Hf2TeSe3 [P3m1] by PBE+D3(BJ) (remark: doubtful: the cell and its end members may not have kept one structure) -> enthalpy of mixing ΔH_mix from the P-3m1 end members HfSe2 and HfTe2 5.741 meV atom⁻¹
GeSb2Te4 [R3m, #160], ultrathin sheet, 1-layer by r²SCAN+rVV10 (remark: doubtful) -> electron affinity χ 4.16 eV
BaBiO2Cl [Cmcm, #63], (100) slab, 5.8 Å thick by PBEsol+D3(BJ) -> IP 6.19 eV
GaAlN2 [Pmn2_1, #31], Zn-for-Ga substitution (Zn(Ga)), 1/8 substitution by GGA-PBE -> calculated max. energy gap near E_F 2.782 eV, calculated energy gap between occupied and unoccupied states 0.000 eV
BP [P6_3/mmc, #194], ultrathin sheet, 4-layer by rVV10 -> electron affinity χ 5.00 eV
ZrSSe, neutral S vacancy (V(S)) (site 2 of 3) in a sheet, 24 atoms per supercell by PW91 (remark: doubtful: the moment doesn't fit the electron count, so bands are partly filled on this k-mesh) -> total spin magnetic moment of the cell 1.261 μ_B, max. atomic spin moment m_s 0.211 μ_B
GeBiSbTe4 [R3m, #160], ultrathin sheet, 2-layer by HSEsol (remark: doubtful) -> electron affinity χ 4.36 eV
Sn2Si3Ge5 [C2] by HSE -> calculated max. energy gap near E_F 1.072 eV, calculated energy gap between occupied and unoccupied states 1.072 eV
double perovskite Cs2AgInF6 [Fm-3m, #225], O-for-F substitution (O(F)), doped with 8.33% oxygen by vdW-DF2 -> total spin magnetic moment of the cell 1 μ_B, max. atomic spin moment m_s 0.443 μ_B
CaGa2, (10-10) film, about 8 Å thick, with In for the outermost Ga by r²SCAN -> WF 4.36 eV
alpha-Ga2O3 [R-3c, #167], (0001) slab, 9.0 Å thick by HSE06@PBE -> calculated energy gap 4.54 eV; vs expt.: bulk Ga2O3 (α, corundum, R-3c): band gap 5.1 eV
HgPBr [Cm, #8], ultrathin sheet, 1-layer by LDA (remark: doubtful) -> N(E) within ~0.2 eV of E_F 0.058 states/eV per atom
Hf2AlTiC4 [Pmmm, #47] by LDA -> N(E) within ~0.4 eV of E_F 0.291 states/eV per atom
ZnBi [Pbca] by r²SCAN -> calculated energy gap 0.00 eV
tr3-CaSi2, Ga-for-Si substitution (Ga(Si)), 1/32 substitution by GGA-PBEsol -> substitution energy 0.21 eV
Fe2PtNi9 [P4/mmm] by r²SCAN -> calculated energy gap 0.00 eV